| Formula | Space group | Case | Theory | Remark | Result |
|---|---|---|---|---|---|
| pre-reactive complex for Al(CH₃)₃ + cyclo-(NHSiH₂NHSiH₂) → Al(NHSiH₂NHSiH₂CH₃)(CH₃)₂ (gas phase) | - | singlet; second reactant: a molecular model of a silazane ring of two Si; surface modeled: silicon nitride | r2SCAN-D4//ωB97X-D3(BJ) | not checked against measurements; a structure keeps a stray imaginary mode | relative enthalpy at 298 K (vs. separated reactants) -86.5 kJ/mol |
| the reaction MoO2Cl2* → MoOCl2* + O* on Mo(110) precovered with 10.7 H per nm² | - | 1.12 nm² cell | harmonic transition-state theory on rev-vdW-DF2 | this method missed its lab check on clean surfaces' barriers; the layer rearranges into a higher form than its reference, and a lower one may exist; may be too fast, as any rise to the separated fragments isn't counted | log10 of the reactive sticking coefficient at 300 °C, neglecting site blocking by the layer 0.0 |
| Kr + Sn system (two neutral atoms in free space) | - | collision: head-on, energy: CM frame, electronic state: lowest found | scalar-relativistic Hartree-Fock | not checked against measurements | distance of closest approach at 1 eV 2.569 Å; distance of closest approach at 3 eV 2.223 Å; distance of closest approach at 10 eV 1.860 Å; distance of closest approach at 30 eV 1.542 Å; distance of closest approach at 100 eV 1.202 Å; distance of closest approach at 300 eV 0.932 Å |
| non-crystalline Ga-Zn oxide of metal composition Ga:Zn = 1:5 | - | O atom (bonded to 3 Zn; 3.86 Å from the defect) at an O vacancy (charge +2; the missing O was bonded to 4 Zn; nearest metals Zn at 1.9 Å, Zn at 2.4 Å, Zn at 2.7 Å, Zn at 2.8 Å and Ga at 3.1 Å) | DFT (r2SCAN) | not checked against measurements; a learned potential made the glass; includes a lasting rearrangement of the glass; without the cell's charged background, about 0.2 eV higher per unit of positive charge; with the core hole its sign may differ | initial-state ΔBE(O 1s) vs. the O mean in the defect-free film -0.54 eV; initial-state ΔBE(O 1s) vs. the same atom without the defect 0.17 eV |
| a-InGaZnO₄ (cooling rate 3 K/ps) | - | O atom (bonded to 1 In and 2 Ga; 2.84 Å from the defect) at an O vacancy (charge +2; the missing O was bonded to 2 In, 1 Ga and 1 Zn; nearest metals In at 2.0 Å, Zn at 2.1 Å, Ga at 2.3 Å, In at 2.8 Å and In at 2.8 Å) | HSE06 on r2SCAN geometries | such values missed their lab check; a learned potential made the glass; includes a lasting rearrangement of the glass | ¹⁷O QCC (C_Q) 6.16 MHz |
| Sn(NEtMe)4 adsorbed on hydroxylated α-Al2O3(0001), with 15.3 bridging OH per nm² | - | molecularly adsorbed at 0.73 per nm² | rev-vdW-DF2//r2SCAN+rVV10 | not checked against measurements | adsorption energy (negative if bound) -0.94 eV |
| (OH + H)/Si(100)-(2×1) (1 OH and 1 H per dimer, all OH on the same side of the row) | - | reaction O-[C3H9Si]* + MoO2Cl2 → O-MoOCl2(O[C3H9Si])* at a full inhibitor layer of (dimethylamino)trimethylsilane (bound by SiMe3(NMe2) + H* → SiC3H9* + C2H7N; 3.4 per nm²), less one molecule per cell,, in-plane cell area 1.18 nm², pressure of the gas 10 Pa | transition-state theory on r2SCAN+rVV10 | not checked against measurements; the product can fall back, so it assumes a further step that takes 1 s; with estimated vibrations | log10 of the net rate per site in s⁻¹ at 250 °C, ignoring competing reactions -8.7; log10 of the net rate per site in s⁻¹ at 400 °C, ignoring competing reactions -9.2; log10 of the net rate per site in s⁻¹ at 550 °C, ignoring competing reactions -10.1 |
| H_i near the a-HfO₂/a-In₃GaZn₂O₈ interface | - | host a-HfO₂, depth from interface 2: 0.1 Å, bonded neighbors: 1 O at q = +1, 1 Hf and 1 In at q = -1 | HISS | one site in one model; one charge is only metastable; its depth differs with its charge; the same calculation in HSE06 missed its lab check | +1/-1 CTL referenced to the VBM of amorphous In₃GaZn₂O₈ 3.84 eV |
| reaction Al(CH3CH(CH2)CH3)3* → Al(CH3CH(CH2)CH3)2* + CH3CH(CH2)CH3* on Al-terminated RuAl(100) | - | - | harmonic transition-state theory on r2SCAN+rVV10//rev-vdW-DF2 | the same calculation in rev-vdW-DF2 missed its lab check on barriers | base-10 logarithm of the forward reaction rate constant in s⁻¹ at 200 °C 4.7; base-10 logarithm of the forward reaction rate constant in s⁻¹ at 300 °C 6.3; base-10 logarithm of the forward reaction rate constant in s⁻¹ at 400 °C 7.4; common logarithm of the rate constant of the back reaction in s⁻¹ per site, at 300 °C and unit coverages 5.8; reactive sticking coefficient at 300 °C (log10) 0.0 |
| In4/Cu(100) | - | not reacted with the substrate | r2SCAN+rVV10 | this method missed its lab check | energy of the heaped or upright form less the flat-lying form 0.87 eV |
| the second transition state in the aqueous cleavage of the Y-O bond of YCl2(H2O)-OY(OH)2(H2O) (a cluster model of Y2O3) by HF with H3O⁺ | - | 3 further explicit waters, etchant at 1 mol/L, its parts already together, a path on which the metal first binds the new group; at this point: Y-O breaks | ωB97M-V/SMD//B3LYP-D4 | - | Wiberg bond order (WBO) of the yttrium–oxygen bond to the leaving group 0.07; IAO charge on the central Y atom 1.33 e; IAO charge on the leaving O -0.84 e |
| diamond-cubic Ge | - | O_Ge, defect charge -2, off-center O resembling an interstitial next to a vacancy, scattering by free carriers excluded, 1e20 defects per cm³ | r2SCAN + T-matrix and Boltzmann transport | this method missed its lab check on dopants that give free carriers; rough, as its electronic state depends on the k-points; rough, as an atom is too loosely held to be harmonic; sensitive to a small gap between the defect's levels | lattice thermal conductivity at 300 K with defect scattering from the mass difference only 52.5 W/m-K; lattice thermal conductivity at 300 K with defect scattering from force-constant changes only 22.6 W/m-K |
| RhSi | Pnma, #62 | Rhᵢ | DFT (r2SCAN) | this method missed its lab check on diffusion in compounds; a lower path may exist | a-axis diffusion barrier 1.99 eV; activation energy for diffusion along a (formation + migration), stoichiometric crystal at 300 °C 5.30 eV; activation energy for migration along [001] 1.99 eV; activation energy for diffusion along c (formation + migration), stoichiometric crystal at 300 °C 5.30 eV |
| amorphous In-Zn oxide (In:Zn = 1:3) | - | O atom (bonded to 4 Zn; 3.75 Å from the defect) at an O vacancy holding two H (charge +2; as one H on metal and a hydroxyl; the missing O was bonded to 1 In and 3 Zn; nearest metals Zn at 1.9 Å, Zn at 1.9 Å, In at 2.4 Å, Zn at 2.5 Å and Zn at 3.0 Å) | DFT (r2SCAN) | such values missed their lab check; a learned potential made the glass | ¹⁷O QCC (C_Q) 0.96 MHz; quadrupole asymmetry parameter η 0.04 |
| gas-phase electron-impact dissociative ionization ZrO(OH)₂ + e⁻ → O⁺ + Zr(OH)₂ + 2e⁻ | - | - | ωB97M-V//ωB97X-D3(BJ) | not checked against measurements; a ground state's spin is unsure | 0 K thermochemical limit for the reaction 21.30 eV |
| Ru substituted at the Ta position in non-crystalline TaB₂ | - | average over sites | DFT (r2SCAN) | a learned potential made the glass | net atomic charge of Ru from Bader analysis -0.06 e; volume of the Bader basin of Ru 14.6 Å3; atomic magnetic moment of Ru 0.0 μB; distance from Ru to its nearest neighbor 2.13 Å |
| SiO₂/GaN structure with polar interfaces | - | Ga atom (bonded to 4 N at 1.94 to 1.97 Å; 3.4 Å from the defect's centre; 3.9 Å into the GaN from the interface at the N face (000-1) of GaN) at interstitial H (charge +1; 5.2 Å into the GaN from the interface at the N face (000-1) of GaN) in a stack | PBEsol ΔSCF on HSE06 geometries | atoms' shifts narrowly missed their lab check; one small model of the interface | Ga 2p chemical shift relative to the same atom in the absence of the defect 0.28 eV; Ga 2p chemical shift due to initial-state effects, relative to the same atom in the defect-free system 0.29 eV; final-state component of the Ga 2p CLS vs. the same atom in the defect-free cell -0.01 eV |
| free-standing (001) slab of tetragonal (P42/nmc) HfO₂ with 6 cation layers | - | planes indexed using lattice constants 3.6, 3.6, 5.2 Å, after adsorption of 1 NH₃ on each face of the 25 Å² cell | HSE06 on r2SCAN+rVV10 geometries | not checked against measurements; the film left that phase as it relaxed, and what it became depends on the search; sensitive to the arrangement of H | absolute vacuum-level difference between the two surfaces 0.01 eV |
| Al(CH₃)Br₂* on γ-TiAl(110) with Al termination | - | - | rev-vdW-DF2 | this method missed its lab check; some starts fell apart, so it may be short-lived | adsorption energy E_ads (negative = bound) -1.80 eV; formation energy referenced to solid Al and gas-phase HBr, CH₄ and H₂ -3.31 eV |
| P-for-Sc substitution at the Σ3 (112)[11̄0] STGB of L1_2 Al₃Sc | - | area per solute atom of 1.64 nm² | DFT (r2SCAN) | not checked against measurements; the host has moments that may be an artifact; the cut leaves faces that lie above the crystal's plain ones | change in ideal work of separation per segregant atom, Rice-Wang thermodynamic model, segregant at its most favourable site on either fracture surface (negative if embrittling) -1.38 eV; ΔW_sep per unit area with the solute on its preferred fracture surface, at the most stable site -0.14 J m⁻²; ΔE_seg,surf vs substitutional site in bulk Al₃Sc, most stable site on either fracture surface, negative if bound -3.43 eV |
| Na + Rh system (two neutral atoms in free space) | - | lowest electronic state found, unrestricted calculation | scalar-relativistic r2SCAN | - | number of unpaired electrons (nα − nβ) at r = 0.2 Å 2; number of unpaired electrons (nα − nβ) at r = 0.25 Å 2; number of unpaired electrons (nα − nβ) at r = 0.3 Å 0.00; number of unpaired electrons (nα − nβ) at r = 0.35 Å 0.00; number of unpaired electrons (nα − nβ) at r = 0.4 Å 0.00; number of unpaired electrons (nα − nβ) at r = 0.45 Å 0.00 |
| wurtzite-type Al₀.₇₅Sc₀.₂₅N with gadolinium substituted on 8.33% of the cation sites | - | fully relaxed, one Al₃₂Sc₁₂Gd₄N₄₈ SQS, uniform switching through the layered hexagonal (P6_3/mmc) structure | HSE06 on r2SCAN+rVV10 geometries | not checked against measurements | ferroelectric switching energy barrier 138.4 meV per formula unit |
| CH3CHCH2 adsorbed on Si-terminated tetragonal WSi2(112) | - | - | rev-vdW-DF2 | this method missed its lab check on binding energies | ΔG_ads (harmonic approximation, 200 °C, 10 Pa) 0.03 eV; ΔG_ads (harmonic approximation, 300 °C, 10 Pa) 0.30 eV; ΔG_ads (harmonic approximation, 400 °C, 10 Pa) 0.58 eV |
| RuCpEt(CO)2 adsorbed on dried amorphous SiO2, with strained, exposed Si and 1.4 free OH per nm² | - | molecularly adsorbed at 0.69 per nm² | r2SCAN+rVV10 | one small patch, and a learned potential made the glass; the surface is metastable, as it has a lower form | E_def(surface) 0.07 eV; adsorbate contribution to the deformation energy 0.05 eV; E_int between the deformed adsorbate and surface -0.99 eV; adsorption energy contribution from nonlocal vdW correlation -0.50 eV |